Compound	Space group	System	Functional	Result	experimental value
CrFeO3	R-3	neutral Fe vacancy, 40-atom cell	PBEsol	mean outward shift of the defect site's first shell of neighbours 0.126 Å; largest shift of a host atom 0.191 Å	-
HfTi<sub>3</sub>Si<sub>3</sub>Ge	Pm, monoclinic	-	r2SCAN	theoretical band gap 0.00 eV	-
Cu<sub>2</sub>O (copper oxide)	Pn-3m, cubic	(111)-oriented surface, 4.9-Å-thick slab	LDA	electron affinity 4.28 eV	Cu2O (cuprite, Pn-3m): electron affinity = 3.1 eV (300 K, approximate)
4H-SnS<sub>2</sub>	P6<sub>3</sub>mc, hexagonal	two-dimensional (2D) nanosheet, 3-layer	PBEsol+D3(BJ)	cleavage energy 0.58 J/m²	-
MgTe (magnesium telluride)	-	(11-20)-oriented slab, thickness ≈ 9 Å, Se substituted for the outermost Te	HSE06	electron affinity 3.13 eV	-
MnCuZn2	P4/mmm	(110) surface, 3.8 Å film	PBE	work function 4.18 eV	-
TaNb<sub>3</sub>O<sub>10</sub> (tantalum niobium oxide)	Pm, monoclinic	-	HSE06	theoretical band gap 3.50 eV	-
Bi4SeS5	Pm	-	PBE+D3(BJ)	mean distance from Se to its 3 nearest neighbours 2.843 Å; mean distance from S to its 3 nearest neighbours 2.826 Å	-